Crystal  System  Functional  Strain energy [meV atom⁻¹]  Tension-positive uniaxial stress [GPa]
zinc blende AlAs  -2% uniaxial strain along [111]  PET-OMat-S (machine-learned potential)  3.608  -2.463